Simulation summary

According to r2SCAN, an O atom (bonded to 1 In and 3 Ga; to 3 Ga without the defect; 2.56 Å from the defect) at interstitial H (charge +1; as a hydroxyl; nearest metals Ga at 2.4 Å, Ga at 2.6 Å, Ga at 2.6 Å, In at 2.6 Å and In at 2.9 Å) in amorphous oxide with a metal composition of In:Ga:Zn = 3:2:1 (remark: not checked against measurements; a learned potential made the glass; without the cell's charged background, about 0.2 eV higher per unit of positive charge; with the core hole its sign may differ) has an initial-state O 1s binding-energy shift (relative to its element's mean in the defect-free film) of 0.40 eV and an initial-state O 1s binding-energy shift (relative to the same atom without the defect) of 0.12 eV. According to r2SCAN, an O atom (bonded to 3 Ga; 3.85 Å from the defect) at interstitial H (charge -1; as a hydroxyl; nearest metals Ga at 2.4 Å, In at 2.6 Å, Ga at 2.6 Å, Ga at 2.9 Å and In at 3.2 Å) in a-InGaO (In:Ga = 1:5) (remark: not checked against measurements; a learned potential made the glass; metals trap two of the electrons, and in HSE06 such forms are almost never as stable as charge +1; includes a lasting rearrangement of the glass; without the cell's charged background, about 0.2 eV higher per unit of positive charge; with the core hole its sign may differ) has an initial-state O 1s binding-energy shift (relative to its element's mean in the defect-free film) of 0.67 eV and an initial-state O 1s binding-energy shift (relative to the same atom without the defect) of 0.27 eV. According to r2SCAN, an O atom (bonded to 1 In, 1 Ga and 2 Zn; 3.05 Å from the defect) at interstitial H (charge +1; as a hydroxyl; nearest metals Ga at 2.3 Å, In at 2.5 Å, Ga at 2.8 Å, In at 2.9 Å and Zn at 3.0 Å) in amorphous oxide with a metal composition of In:Ga:Zn = 5:1:3 (remark: not checked against measurements; a learned potential made the glass; includes a lasting rearrangement of the glass; without the cell's charged background, about 0.2 eV higher per unit of positive charge; with the core hole its sign may differ) has an initial-state O 1s binding-energy shift (relative to its element's mean in the defect-free film) of 0.32 eV and an initial-state O 1s binding-energy shift (relative to the same atom without the defect) of 0.27 eV. According to r2SCAN, an O atom (bonded to 1 Ga and 2 Zn; 2.72 Å from the defect) at interstitial H (charge +1; as a hydroxyl; nearest metals Zn at 2.5 Å, Ga at 2.5 Å, Ga at 2.5 Å, Ga at 2.6 Å and Zn at 2.8 Å) in amorphous Ga-Zn oxide (Ga:Zn = 1:1) (remark: not checked against measurements; a learned potential made the glass; includes a lasting rearrangement of the glass; without the cell's charged background, about 0.2 eV higher per unit of positive charge; with the core hole its sign may differ) has an initial-state O 1s binding-energy shift (relative to its element's mean in the defect-free film) of -0.52 eV and an initial-state O 1s binding-energy shift (relative to the same atom without the defect) of -0.24 eV. According to r2SCAN, an O atom (of a hydroxyl; neighbours In at 2.20 Å (which has 6 O), In at 2.20 Å (5 O), In at 2.48 Å (4 O); H at 0.967 Å; 0.97 Å from the defect) at interstitial H (charge -1; as a hydroxyl; nearest metals In at 2.5 Å, In at 2.5 Å, Zn at 2.9 Å, In at 2.9 Å and Zn at 3.0 Å) in amorphous In-Ga-Zn oxide (In:Ga:Zn = 2:1:3) (remark: not checked against measurements; a learned potential made the glass; metals trap two of the electrons, and in HSE06 such forms are almost never as stable as charge +1; includes a lasting rearrangement of the glass; without the cell's charged background, about 0.2 eV higher per unit of positive charge; with the core hole its sign may differ) has an initial-state O 1s binding-energy shift (relative to its element's mean in the defect-free film) of 0.74 eV and an initial-state O 1s binding-energy shift (relative to the same atom without the defect) of 0.93 eV. At the r2SCAN level, an O atom (bonded to 1 In and 3 Zn; 2.76 Å from the defect) at interstitial H (charge -1; as a hydroxyl; nearest metals Ga at 2.5 Å, Zn at 2.5 Å, In at 3.0 Å, In at 3.0 Å and Ga at 3.0 Å) in amorphous oxide with a metal composition of In:Ga:Zn = 1:3:6 (remark: not checked against measurements; a learned potential made the glass; it may ionize in a larger cell; metals trap two of the electrons, and in HSE06 such forms are almost never as stable as charge +1; without the cell's charged background, about 0.2 eV higher per unit of positive charge; with the core hole its sign may differ) shows an initial-state O 1s binding-energy shift (relative to its element's mean in the defect-free film) of -0.42 eV and an initial-state O 1s binding-energy shift (relative to the same atom without the defect) of -0.13 eV. According to r2SCAN, an O atom (bonded to 2 In and 1 Ga; 3.26 Å from the defect) at an O vacancy (charge 0; the missing O was bonded to 1 In, 1 Ga and 2 Zn; nearest metals In at 1.5 Å, Zn at 1.8 Å, Ga at 2.0 Å, Zn at 2.5 Å and Ga at 3.6 Å) in amorphous oxide with a metal composition of In:Ga:Zn = 1:3:2 (remark: not checked against measurements; a learned potential made the glass; with the core hole its sign may differ) has an initial-state O 1s binding-energy shift (relative to its element's mean in the defect-free film) of -0.72 eV and an initial-state O 1s binding-energy shift (relative to the same atom without the defect) of -0.17 eV. At the r2SCAN level, an O atom (bonded to 3 In and 1 Zn; 2.80 Å from the defect) at an O vacancy (charge 0; the missing O was bonded to 2 In and 1 Zn; nearest metals Zn at 1.7 Å, In at 2.1 Å, In at 2.5 Å, Zn at 2.7 Å and In at 3.0 Å) in a-InZnO (In:Zn = 5:1) (remark: not checked against measurements; a learned potential made the glass; it may ionize in a larger cell; with the core hole its sign may differ) shows an initial-state O 1s binding-energy shift (relative to its element's mean in the defect-free film) of 0.09 eV and an initial-state O 1s binding-energy shift (relative to the same atom without the defect) of 0.05 eV. At the r2SCAN level, an O atom (bonded to 1 In and 2 Zn; to 1 In and 3 Zn without the defect; 3.43 Å from the defect) at an O vacancy with one H 3.2 Å away (charge -1; as H on metal; the missing O was bonded to 4 Zn; the metals nearest to the vacant site are Zn at 1.5 Å, Zn at 1.6 Å, Zn at 2.0 Å, Zn at 2.7 Å and Zn at 3.2 Å) in amorphous In-Zn oxide (In:Zn = 1:3) (remark: not checked against measurements; a learned potential made the glass; it may ionize in a larger cell; metals trap two of the electrons, and in HSE06 such forms are almost never as stable as charge +1; without the cell's charged background, about 0.2 eV higher per unit of positive charge; with the core hole its sign may differ) shows an initial-state O 1s binding-energy shift (relative to its element's mean in the defect-free film) of -0.10 eV and an initial-state O 1s binding-energy shift (relative to the same atom without the defect) of -0.37 eV. At the r2SCAN level, an O atom (bonded to 2 In and 1 Zn; 2.76 Å from the defect) at an O vacancy holding two H (charge +2; as one H on metal and a hydroxyl; the missing O was bonded to 1 In, 1 Ga and 1 Zn; nearest metals Ga at 1.7 Å, In at 2.3 Å, Zn at 2.4 Å, In at 3.3 Å and Zn at 3.4 Å) in amorphous oxide with a metal composition of In:Ga:Zn = 2:1:2 (remark: not checked against measurements; a learned potential made the glass; without the cell's charged background, about 0.2 eV higher per unit of positive charge; with the core hole its sign may differ) shows an initial-state O 1s binding-energy shift (relative to its element's mean in the defect-free film) of -0.07 eV and an initial-state O 1s binding-energy shift (relative to the same atom without the defect) of -0.18 eV. At the r2SCAN level, an O atom (bonded to 3 In; 2.58 Å from the defect) at interstitial H (charge -1; as H on metal; nearest metals Zn at 1.6 Å, Zn at 1.8 Å, Zn at 2.9 Å, In at 2.9 Å and In at 3.1 Å) in amorphous In-Zn oxide (In:Zn = 2:1) (remark: not checked against measurements; a learned potential made the glass; usually not the lowest form at this charge; without the cell's charged background, about 0.2 eV higher per unit of positive charge; with the core hole its sign may differ) shows an initial-state O 1s binding-energy shift (relative to its element's mean in the defect-free film) of -0.39 eV and an initial-state O 1s binding-energy shift (relative to the same atom without the defect) of -0.13 eV. At the r2SCAN level, an O atom (bonded to 4 In; 3.02 Å from the defect) at an O vacancy (charge 0; the missing O was bonded to 4 In; nearest metals In at 2.0 Å, In at 2.2 Å, In at 2.5 Å, In at 2.5 Å and In at 3.4 Å) in amorphous In2O3 (a-In2O3) (remark: not checked against measurements; a learned potential made the glass; it may ionize in a larger cell; with the core hole its sign may differ) shows an initial-state O 1s binding-energy shift (relative to its element's mean in the defect-free film) of 0.37 eV and an initial-state O 1s binding-energy shift (relative to the same atom without the defect) of 0.11 eV. At the r2SCAN level, an O atom (bonded to 4 Zn; 3.93 Å from the defect) at interstitial H (charge -1; as a hydroxyl; nearest metals Zn at 2.5 Å, Zn at 2.6 Å, Zn at 2.6 Å, Zn at 2.7 Å and In at 2.7 Å) in amorphous In-Zn oxide (In:Zn = 1:5) (remark: not checked against measurements; a learned potential made the glass; it may ionize in a larger cell; metals trap two of the electrons, and in HSE06 such forms are almost never as stable as charge +1; includes a lasting rearrangement of the glass; without the cell's charged background, about 0.2 eV higher per unit of positive charge; with the core hole its sign may differ) shows an initial-state O 1s binding-energy shift (relative to its element's mean in the defect-free film) of 0.19 eV and an initial-state O 1s binding-energy shift (relative to the same atom without the defect) of -0.01 eV. At the r2SCAN level, an O atom (bonded to 3 Ga; to 4 Ga without the defect; 3.94 Å from the defect) at two interstitial H from a split H2 (charge 0; as one H on metal and a hydroxyl; the metals nearest to either H are Ga at 1.6 Å, Ga at 2.4 Å, Ga at 2.5 Å, Zn at 2.8 Å and Ga at 3.0 Å) in amorphous Ga-Zn oxide (Ga:Zn = 5:1) (remark: not checked against measurements; a learned potential made the glass; with the core hole its sign may differ) shows an initial-state O 1s binding-energy shift (relative to its element's mean in the defect-free film) of -0.25 eV and an initial-state O 1s binding-energy shift (relative to the same atom without the defect) of -0.52 eV. According to r2SCAN, an O atom (bonded to 3 Zn; 3.96 Å from the defect) at interstitial H (charge -1; as a hydroxyl; nearest metals Ga at 2.4 Å, Zn at 2.5 Å, Zn at 2.5 Å, Zn at 2.7 Å and Zn at 2.7 Å) in a-GaZnO (Ga:Zn = 1:2) (remark: not checked against measurements; a learned potential made the glass; metals trap two of the electrons, and in HSE06 such forms are almost never as stable as charge +1; includes a lasting rearrangement of the glass; without the cell's charged background, about 0.2 eV higher per unit of positive charge; with the core hole its sign may differ) has an initial-state O 1s binding-energy shift (relative to its element's mean in the defect-free film) of -0.68 eV and an initial-state O 1s binding-energy shift (relative to the same atom without the defect) of 0.00 eV. According to r2SCAN, an O atom (bonded to 2 In and 2 Ga; to 1 In and 2 Ga without the defect; 3.25 Å from the defect) at an O vacancy holding one H (charge -1; as H on metal; the missing O was bonded to 2 In and 1 Ga; nearest metals Ga at 1.6 Å, In at 1.9 Å, In at 2.4 Å, In at 3.1 Å and Ga at 3.1 Å) in a-InGaO (In:Ga = 2:1) (remark: not checked against measurements; a learned potential made the glass; metals trap two of the electrons, and in HSE06 such forms are almost never as stable as charge +1; without the cell's charged background, about 0.2 eV higher per unit of positive charge; with the core hole its sign may differ) has an initial-state O 1s binding-energy shift (relative to its element's mean in the defect-free film) of 0.05 eV and an initial-state O 1s binding-energy shift (relative to the same atom without the defect) of -0.12 eV. At the r2SCAN level, an O atom (bonded to 3 Ga; 2.50 Å from the defect) at an O vacancy (charge +2; the missing O was bonded to 1 In and 2 Ga; nearest metals Ga at 1.7 Å, Ga at 2.0 Å, In at 2.5 Å, Ga at 3.0 Å and Ga at 3.0 Å) in amorphous In-Ga oxide (In:Ga = 1:2) (remark: not checked against measurements; a learned potential made the glass; without the cell's charged background, about 0.2 eV higher per unit of positive charge; with the core hole its sign may differ) shows an initial-state O 1s binding-energy shift (relative to its element's mean in the defect-free film) of 1.20 eV and an initial-state O 1s binding-energy shift (relative to the same atom without the defect) of 0.45 eV. At the r2SCAN level, an O atom (bonded to 2 In and 2 Zn; 3.41 Å from the defect) (the higher in shift of 2 such) at an O vacancy (charge +2; the missing O was bonded to 1 In, 1 Ga and 2 Zn; nearest metals Zn at 2.6 Å, In at 2.6 Å, Ga at 2.7 Å, Zn at 2.8 Å and Ga at 3.2 Å) in amorphous In-Ga-Zn oxide (In:Ga:Zn = 1:1:4) (remark: not checked against measurements; a learned potential made the glass; without the cell's charged background, about 0.2 eV higher per unit of positive charge; with the core hole its sign may differ) shows an initial-state O 1s binding-energy shift (relative to its element's mean in the defect-free film) of 0.14 eV and an initial-state O 1s binding-energy shift (relative to the same atom without the defect) of 0.12 eV. According to r2SCAN, an O atom (bonded to 4 In; 3.98 Å from the defect) at an O vacancy holding two H (charge +2; as one H on metal and a hydroxyl; the missing O was bonded to 2 In and 2 Zn; nearest metals Zn at 1.9 Å, In at 2.1 Å, Zn at 2.6 Å, In at 3.0 Å and In at 3.6 Å) in amorphous In-Zn oxide (In:Zn = 1:1) (remark: not checked against measurements; a learned potential made the glass; without the cell's charged background, about 0.2 eV higher per unit of positive charge; with the core hole its sign may differ) has an initial-state O 1s binding-energy shift (relative to its element's mean in the defect-free film) of 0.14 eV and an initial-state O 1s binding-energy shift (relative to the same atom without the defect) of 0.01 eV. According to r2SCAN, an O atom (bonded to 3 In and 1 Zn; 2.69 Å from the defect) at interstitial H (charge -1; as H on metal; nearest metals Zn at 1.6 Å, In at 1.9 Å, Ga at 2.8 Å, In at 2.9 Å and Ga at 3.0 Å) in amorphous oxide with a metal composition of In:Ga:Zn = 4:1:1 (remark: not checked against measurements; a learned potential made the glass; usually not the lowest form at this charge; includes a lasting rearrangement of the glass; without the cell's charged background, about 0.2 eV higher per unit of positive charge; with the core hole its sign may differ) has an initial-state O 1s binding-energy shift (relative to its element's mean in the defect-free film) of 0.17 eV and an initial-state O 1s binding-energy shift (relative to the same atom without the defect) of -0.16 eV. According to r2SCAN, an O atom (bonded to 2 In and 2 Ga; 3.91 Å from the defect) at interstitial H (charge +1; as a hydroxyl; nearest metals Ga at 2.3 Å, Ga at 2.4 Å, Ga at 2.7 Å, Ga at 3.0 Å and Ga at 3.0 Å) in amorphous In-Ga-Zn oxide (In:Ga:Zn = 1:4:1) (remark: not checked against measurements; a learned potential made the glass; without the cell's charged background, about 0.2 eV higher per unit of positive charge; with the core hole its sign may differ) has an initial-state O 1s binding-energy shift (relative to its element's mean in the defect-free film) of 0.45 eV and an initial-state O 1s binding-energy shift (relative to the same atom without the defect) of 0.06 eV. At the r2SCAN level, an O atom (of a hydroxyl; neighbours Ga at 1.84 Å (which has 4 O), In at 2.13 Å (6 O); H at 1.029 Å; 1.03 Å from the defect) at interstitial H (charge -1; as a hydroxyl; nearest metals Ga at 2.1 Å, Ga at 2.3 Å, In at 2.4 Å, Zn at 2.7 Å and Zn at 3.2 Å) in amorphous oxide with a metal composition of In:Ga:Zn = 2:3:1 (remark: not checked against measurements; a learned potential made the glass; the structure isn't a minimum in HSE06; metals trap two of the electrons, and in HSE06 such forms are almost never as stable as charge +1; without the cell's charged background, about 0.2 eV higher per unit of positive charge; with the core hole its sign may differ) shows an initial-state O 1s binding-energy shift (relative to its element's mean in the defect-free film) of 0.26 eV and an initial-state O 1s binding-energy shift (relative to the same atom without the defect) of 0.29 eV. At the r2SCAN level, an O atom (bonded to 4 In; 3.38 Å from the defect) at interstitial H (charge +1; as a hydroxyl; nearest metals Ga at 2.5 Å, In at 2.5 Å, In at 2.6 Å, In at 2.6 Å and In at 3.1 Å) in a-InGaO (In:Ga = 3:1) (remark: not checked against measurements; a learned potential made the glass; without the cell's charged background, about 0.2 eV higher per unit of positive charge; with the core hole its sign may differ) shows an initial-state O 1s binding-energy shift (relative to its element's mean in the defect-free film) of 0.15 eV and an initial-state O 1s binding-energy shift (relative to the same atom without the defect) of 0.01 eV. According to r2SCAN, an O atom (bonded to 1 In and 2 Zn; 3.75 Å from the defect) at interstitial H (charge +1; as a hydroxyl; nearest metals In at 2.5 Å, In at 2.5 Å, In at 2.6 Å, In at 2.7 Å and In at 3.5 Å) in amorphous In-Zn oxide (In:Zn = 1:2) (remark: not checked against measurements; a learned potential made the glass; includes a lasting rearrangement of the glass; without the cell's charged background, about 0.2 eV higher per unit of positive charge; with the core hole its sign may differ) has an initial-state O 1s binding-energy shift (relative to its element's mean in the defect-free film) of 0.10 eV and an initial-state O 1s binding-energy shift (relative to the same atom without the defect) of 0.11 eV. According to r2SCAN, an O atom (bonded to 4 Zn; 3.08 Å from the defect) at an O vacancy holding two H (charge 0; as two H on metals; the missing O was bonded to 1 Ga and 3 Zn; nearest metals Zn at 1.6 Å, Ga at 2.0 Å, Zn at 2.2 Å, Zn at 2.3 Å and Ga at 3.3 Å) in a-GaZnO (Ga:Zn = 1:5) (remark: not checked against measurements; a learned potential made the glass; with the core hole its sign may differ) has an initial-state O 1s binding-energy shift (relative to its element's mean in the defect-free film) of 0.04 eV and an initial-state O 1s binding-energy shift (relative to the same atom without the defect) of 0.11 eV. According to r2SCAN, an O atom (bonded to 3 In; to 4 In without the defect; 3.79 Å from the defect) at interstitial H (charge +1; as a hydroxyl; nearest metals In at 2.6 Å, In at 2.6 Å, Zn at 2.7 Å, Zn at 2.7 Å and In at 3.0 Å) in amorphous oxide with a metal composition of In:Ga:Zn = 5:1:6 (remark: not checked against measurements; a learned potential made the glass; without the cell's charged background, about 0.2 eV higher per unit of positive charge; with the core hole its sign may differ) has an initial-state O 1s binding-energy shift (relative to its element's mean in the defect-free film) of -0.10 eV and an initial-state O 1s binding-energy shift (relative to the same atom without the defect) of 0.03 eV. According to r2SCAN, an O atom (bonded to 2 Ga and 2 Zn; 2.38 Å from the defect) at an O vacancy holding two H (charge +2; as one H on metal and a hydroxyl; the missing O was bonded to 2 Ga and 2 Zn; nearest metals Ga at 1.7 Å, Ga at 2.3 Å, Zn at 2.4 Å, Zn at 2.5 Å and Ga at 3.5 Å) in amorphous Ga-Zn oxide (Ga:Zn = 2:1) (remark: not checked against measurements; a learned potential made the glass; without the cell's charged background, about 0.2 eV higher per unit of positive charge; with the core hole its sign may differ) has an initial-state O 1s binding-energy shift (relative to its element's mean in the defect-free film) of -0.05 eV and an initial-state O 1s binding-energy shift (relative to the same atom without the defect) of 0.54 eV. According to r2SCAN, an O atom (bonded to 1 In and 2 Ga; 2.84 Å from the defect) at an O vacancy (charge 0; the missing O was bonded to 2 Ga and 1 Zn; nearest metals Ga at 1.6 Å, Ga at 1.9 Å, Zn at 2.6 Å, Ga at 3.0 Å and Ga at 3.1 Å) in amorphous In-Ga-Zn oxide (In:Ga:Zn = 1:2:1) (remark: not checked against measurements; a learned potential made the glass; with the core hole its sign may differ) has an initial-state O 1s binding-energy shift (relative to its element's mean in the defect-free film) of -0.04 eV and an initial-state O 1s binding-energy shift (relative to the same atom without the defect) of -0.02 eV.